Calculated properties

addition reaction OsO4 + GeH4 → OsO2(GeH3O)(OH) in the gas phase by ωB97M-V//ωB97X-D3(BJ) (remark: not checked against measurements) -> ΔH‡(298 K) relative to separated reactants on the singlet surface 67.0 kJ/mol
(101) surface of α-cristobalite SiO2 with 4.9 Q³ silanols per nm², reaction O-Ta(NMe2)4* → O-TaH(NMe2)3* + MeN=CH2 (β-hydride elimination; following O-H* + Ta(NMe2)5 → O-Ta(NMe2)4* + HNMe2; the grafted Ta is bonded to one O of the surface), lateral cell size 1.63 nm² by HSE06-D3(BJ)//r2SCAN+rVV10 with a ωB97M-V cluster correction (remark: not checked against measurements; a lower path may exist; the saddle may be that of another motion) -> barrier height ΔE‡ 1.76 eV, reverse activation energy relative to the adsorbed products 0.15 eV, overall activation energy (maximum energy increase from any state to any later state, including desorption) 2.13 eV
clean rutile TiO2 (110) surface, ordered monolayer of the thiol C7H8S (R-SH → RS* + H*, R = benzyl, H* on a surface anion), coverage 3.49 molecules nm⁻², 2 per surface cell by BEEF-vdW on rev-vdW-DF2 geometries (remark: not checked against measurements; sensitive to the slab's thickness; protons moved, so the layer isn't quite the equation's product) -> energy change per molecule on reaction of the gas with the uncoated surface (negative if energy is released) -0.82 eV
GaAlAs2 (P-4m2) with a substitutional Cd concentration of 3.4×10²⁰/cm³ (3.12% of Ga lattice sites), long-range-ordered alloy, regularly spaced neutral dopants, constrained to the pristine r2SCAN cell, no SO coupling by TASK on r2SCAN geometries (remark: not checked against measurements) -> energy difference between the valence band edge and the Fermi level (E_v − E_F) 0.115 eV, CBM position above E_F 2.061 eV
TiAlN2 [I41/amd], Bi on Al's site, an ordered alloy by RPBE on r2SCAN geometries (remark: not checked against measurements) -> solution energy of Bi relative to bulk Bi and bulk Al 8.22 eV
O vacancy near the amorphous Hf0.5Zr0.5O2/amorphous SiO2 interface, 1.2 Å into the amorphous Hf0.5Zr0.5O2 from interface 1, total charge 0, reaction: the O vacancy + H2 → 2 H on its cations by r2SCAN + harmonic transition-state theory (remark: one path at one site in one model; the H2 is bound to the site; only H's modes are counted; no tunnelling; not checked against measurements) -> hydrogen-to-deuterium isotope effect on the backward reaction rate at 125 °C 1.8, hydrogen-to-deuterium isotope effect on the backward reaction rate at 400 °C 1.5
(CH3)2NNH2(a) → CH3N(CH2)NH2(a) + H(a) on Ru(0001) precovered with 1.3 2,3-dimethylbutadiene/nm², 1.59 nm² cell, dmbd: 2,3-dimethylbutadiene by r2SCAN+rVV10//rev-vdW-DF2 (remark: the same calculation in rev-vdW-DF2 missed its lab check on clean surfaces' barriers; any barrier to entering the layer is left out) -> E_TS relative to the gas-phase reactant -1.05 eV
oxygen interstitial defect in a-Ga-Zn-O, Ga/Zn = 1/2, charge -2, as an oxide ion, with O bonded to Zn at 1.83 Å, Zn at 1.97 Å, Zn at 2.01 Å by r2SCAN (remark: a learned potential made the glass) -> ω_max of the defect (harmonic, host fixed) 624 1/cm, Bader charge of that O -1.29 e
a-In–Ga–Zn–O with cation ratio In:Ga:Zn = 1:2:1, O atom (bonded to 1 In and 2 Ga at 1.88 to 2.15 Å), quenched structure 8, no defects by HSE06 on r2SCAN geometries (remark: such values missed their lab check; a learned potential made the glass) -> ¹⁷O quadrupole coupling constant (C_Q) -4.24 MHz
h-BN [P63/mmc], Si on B's site, at the measured lattice, charge 0, spin 1/2, about C3v symmetry, nucleus: N with 3 B at 1.45 Å, 3.8 Å from the atom with the most spin, mean of 6 alike by HSE06 -> nitrogen-14 hyperfine interaction tensor eigenvalue closest to zero 0.54 MHz, ¹⁴N A-tensor eigenvalue of intermediate magnitude 0.57 MHz, ¹⁴N HFC tensor principal value of greatest magnitude 1.07 MHz, core contribution to A_iso(¹⁴N) 0.00 MHz
tetragonal (P42/nmc) HfO2 with Sr on 3.12% of the cation sites and W on 3.12% of the cation sites, stress-free, one quasi-random Hf30SrWO64 cell by HSE06 on r2SCAN+rVV10 geometries (remark: the same calculation in r2SCAN+rVV10 missed its lab check; the tetragonal cell is distorted, and is tetragonal only on average) -> total energy difference with respect to the polar Pca2_1 polymorph 39.8 meV per formula unit
amorphous In-Ga oxide (In:Ga = 1:5), 12 In atoms, defect-free, quenched sample 4 by r2SCAN (remark: not checked against measurements; a learned potential made the glass) -> site-averaged In 1s binding energy shift ΔE_B neglecting final-state effects for the 4 atoms with a first coordination shell of 5 O, relative to the overall In average 0.36 eV, site-averaged In 1s binding energy shift ΔE_B neglecting final-state effects for the 8 atoms with a first coordination shell of 6 O, relative to the overall In average -0.18 eV
a-In–Ga–Zn–O with cation ratio In:Ga:Zn = 1:4:1, O atom (bonded to 2 Ga and 1 Zn; 3.61 Å from the defect) at interstitial H (charge -1; as H on metal; nearest metals Ga at 1.6 Å, Ga at 2.1 Å, In at 3.1 Å, Ga at 3.3 Å and Ga at 3.4 Å) by r2SCAN (remark: not checked against measurements; a learned potential made the glass; usually not the lowest form at this charge; includes a lasting rearrangement of the glass; without the cell's charged background, about 0.2 eV higher per unit of positive charge; with the core hole its sign may differ) -> ΔE_B(O 1s, initial state) with respect to the pristine-film O average 0.48 eV, O 1s binding energy shift in the initial-state approximation, relative to the same atom without the defect 0.10 eV
the reaction Rh(CH2CHCH2)3* → Rh(CH2CHCH2)2(CH2CHCH)* + H* on Rh(100) by optB88-vdW//rev-vdW-DF2 (remark: the same calculation in rev-vdW-DF2 missed its lab check; a bond is so stretched that an adsorbate may be little more than its pieces; it probably has a faster way to split) -> activation energy (E_a) relative to the adsorbed reactant state 0.27 eV
reaction Ir(CH2CHCHCH2)(Cp)* → Ir(CH2CHCHCH2)* + (Cp)* on Ir(211) precovered with 1.6 (Cp) per nm², lateral cell area: 1.82 nm² by rev-vdW-DF2 (remark: this method missed its lab check on clean surfaces' barriers; the barrier may be too high, as the path starts above the reactants' lowest state; the clean surface was searched harder than the layer; DFT didn't follow the whole path; the clean surface's value is doubtful; it binds differently on the clean surface) -> transition-state destabilisation relative to the clean surface, both energies referenced to the gas (positive = less stable) 2.16 eV
one Zr atom on an ideal, vacancy-free InSe ML membrane (freestanding) by HSE06+rVV10 on r2SCAN+rVV10 geometries (remark: not checked against measurements; may not be converged; the highest hop lies on one face, not in the crossing; a lower state that displaces an atom of the sheet isn't counted) -> energy barrier for passing through the monolayer from its lowest-energy site 1.93 eV
gaseous Hf(SiH3)(NMe2)3⁺, doublet, cation of: tris(dimethylamido)(silyl)hafnium by ωB97X-D3(BJ) -> Hirshfeld charge q(Hf) 0.74 e, Hirshfeld group charge q(silyl) 0.13 e, lowest charge on any dimethylamino ligand from Hirshfeld population analysis 0.01 e, most positive Hirshfeld partial charge on a single N(CH3)2 ligand 0.13 e, Hirshfeld N_α − N_β for the Hf atom 0.33, sum of Hirshfeld atomic spin populations over the silyl ligand 0.43
NiAl(001)/PbTiO3(001)/NiAl(001) capacitor (P4mm film, Ni-terminated electrodes) under short-circuit boundary conditions, 16 cation planes thick, ending in TiO2 below and PbO above, CsCl-type NiAl strained to fit the film, abrupt single-domain model, polarized toward the top interface, at the interface that the polarization points toward by r2SCAN+rVV10 (remark: not checked against measurements) -> d_int (last cation plane of the film to first plane of the electrode) 2.40 Å, vertical buckling in the electrode's terminating layer at the interface 0.21 Å, Q_Bader/A of the electrode's nearer half -0.81 e/nm², ⟨q_Bader⟩ of the film's outermost O atoms -1.18 e, z(outermost O) − z(outermost cations) in the film (z pointing outward) -0.37 Å
aminated monoclinic HfO2(001) slab with 3.8 NH2 and 3.8 OH per nm², both in bridge sites, C atom (bonded to 3 F and C; one of 2 alike) of intact adsorbed hexafluoroacetylacetone (enol), adsorbed at a surface density of 0.95 × 10¹⁴ per cm² by HSE06 ΔSCF on r2SCAN+rVV10 geometries (remark: its lab check passed, but had no case like this; the surface is metastable, as it has a lower form; at best metastable, as a reacted form is lower; a bond of the surface opens) -> E_B(C 1s) (adsorbate-free surface E_vac = 0, calibrated to one experimental line) 296.65 eV
atomic N adsorbate on Ge(110) capped with one H per top Ge atom, adsorbate surface density 0.74 × 10¹⁸ m⁻² by r2SCAN+rVV10 (remark: at best metastable, as a reacted form is lower in r2SCAN+rVV10; a bond of the surface opens) -> Bader charge on the adsorbate (net, positive for electron loss) -1.57 e, vacuum-level change caused by the adsorbate 0.01 eV, absolute Hirshfeld spin moment of the adsorbate 0.05 Bohr magnetons
aqueous acid–base equilibrium [Sn(C2O4)(H2O)2] ⇌ H⁺ + [Sn(C2O4)(OH)(H2O)]⁻, ligand, in any protonation state: oxalate by ωB97M-V/SMD//B3LYP-D4 with 12 explicit outer waters (remark: this method missed its lab check; the method's mean absolute error on like measurements is 1.6 log units) -> acidity constant pK_a at 25 °C 2.9, standard molar Gibbs energy of reaction at 25 °C 16.4 kJ/mol
monoclinic gallium(III) oxide, Ge_Ga–N_O, charge 0, at a 4-fold site of Ga and a 4-fold site of O, Cs symmetry, local vibrational mode: the only one, mainly a stretch of Ge-N by r2SCAN -> fractional contribution of the defect's nitrogen atom to the kinetic energy of the mode 0.80, squared amplitude of the normalized mass-weighted eigenvector on an O atom close to the defect 0.06, mode KE fraction on one Ge (1.79 Å from defect N) 0.05
single N atom inserted into amorphous TaC, one supercell, rate-limiting saddle of the lowest-barrier percolating path, C at 1.35 Å and Ta at 2.01 and 2.06 Å nearby, without ZPE by RPBE on rescaled r2SCAN geometries (remark: not checked against measurements; a cell of the glass isn't fully settled; the settled glass's own saddles weren't calculated, which makes the barrier unsure; an unconverged hop may be higher; for H in metallic glasses such barriers are mostly above the measured ones; a learned potential made the glass) -> overall activation barrier per atom for permeation from N2 in the gas phase 2.05 eV, activation barrier for diffusion 2.92 eV
bixbyite In2O3 [Ia-3], Mo on In's site, C2-symmetric In site, charge +2, 1 unpaired electron, no free-carrier scattering by PBEsol (partly with r2SCAN force constants) + T-matrix and Boltzmann transport (remark: the same calculation in r2SCAN missed its lab check on dopants that give free carriers; the defect's scattering is probably a little low; leaves out scattering by the defect's spin or reorientation; the force constants are rough; sensitive to a small gap between the defect's levels) -> lattice thermal conductivity at 300 K for a defect concentration of 1 × 10¹⁷ cm⁻³ 12.8 W/mK, κ_lat(300 K) at a defect concentration of 1×10¹⁸ cm⁻³ 12.8 W/mK, lattice heat conductivity for 1 × 10¹⁹ defects per cubic centimeter at 300 K 12.6 W/mK, lattice contribution to the thermal conductivity at 300 K with 1 × 10²⁰ defects per cm³ 11.3 W/mK, phonon heat conductivity for 1 × 10²¹ defects per cubic centimeter at 300 K 7.47 W/mK
gas-phase reaction Ru(C2H5)Cp(CO)2 + SiH3OH → Ru(OSiH3)Cp(CO)2 + C2H6, second reactant: a molecular model of a lone silanol, in its smallest model; surface modeled: silica by PW6B95-D3(BJ)//ωB97X-D3(BJ) (remark: not checked against measurements) -> enthalpy change at 298 K from the separated reactants to the singlet activated complex of step 1 of 2 150.9 kJ/mol
abstraction reaction B(CH3)3 + CH3 → B(CH2)(CH3)2 + CH4 in the gas phase by ωB97X-D3(BJ) -> entropy of activation at 298 K and 1 bar (doublet pathway, from separated reactants) -127.9 J/(mol K), vibrational zero-point component of Δ‡H on the doublet PES referenced to the separated reactants -0.4 kJ/mol
AlN(10-10), with one OH on each top Al and one H on each top N, band of the Al-O stretch of O bonded to Al and Hf (mixed with the Hf-O stretch of O bonded to Al and Hf; one mode per cell) at the reacting site after the step O-H* + Hf(NMe2)4 → O-Hf(NMe2)3* + HNMe2, 0.9 nm² cell by rev-vdW-DF2 (remark: the product may have lower forms) -> band position (harmonic approximation) 864 1/cm
InGaZnO4 in the amorphous phase, In atom (bonded to 5 O; 3.42 Å from the defect) at an O vacancy with one H 2.2 Å away (charge -1; as H on metal; the missing O was bonded to 1 Ga and 2 Zn; the metals nearest to the vacant site are Zn at 1.6 Å, Ga at 1.7 Å, Zn at 1.7 Å, Zn at 2.7 Å and Zn at 3.3 Å) by r2SCAN (remark: such values missed their lab check, which had only other elements; a learned potential made the glass; it may ionize in a larger cell; metals trap two of the electrons, and in HSE06 such forms are almost never as stable as charge +1) -> C_Q(¹¹⁵In) -158 MHz, asymmetry parameter η of the electric field gradient tensor 0.64
rhombohedral bismuth telluride [R-3m], Er_Bi center by r2SCAN+rVV10 with HSE06 band edges (remark: this method missed its lab check) -> sole stable charge state 0.00 e
β-Si3N4(0001) with a density of 6.0 nm⁻² F and 6.0 nm⁻² NH, recoil ejection of SiF from the surface, kick 50° from the outward normal at a random open azimuth to the group SiF as a whole, which has 3 Si-N bonds to the surface and whose Si lies 1.28 Å below the highest atom, 1.50 nm² cell at 0 K, one trajectory after a recoil of 27.73 eV by r2SCAN molecular dynamics -> height gain of the SiF after 89.52 fs 3.52 Å
sapphire (aluminum oxide), Cd_Al center, charge +1, spin 1, about C3 symmetry, nucleus: Al with 6 O at 1.82 to 1.96 Å, 1.9 Å from the atom with the most spin, mean of 3 alike by PBEsol on HSE06 geometries (remark: the isotropic part lacks core polarization) -> a_iso(²⁷Al) -5.25 MHz, b(²⁷Al) = (A_∥ − A_iso)/2 -0.27 MHz
hydroxylated wurtzite ZnO(0001), with 5.6 bridging OH per nm², Cl atom (bonded to 2 Zn of the surface) of reacted Cl2 (split into Cl (on Zn) and Cl (on O and Zn)), coverage 0.92 per nm² by PBEsol ΔSCF on r2SCAN+rVV10 geometries (remark: not checked against measurements; the slab has an unscreened polarization field; other products may be lower) -> Cl 2p3/2 core-level shift with respect to Cl bound to another Cl in gaseous Cl2 -6.36 eV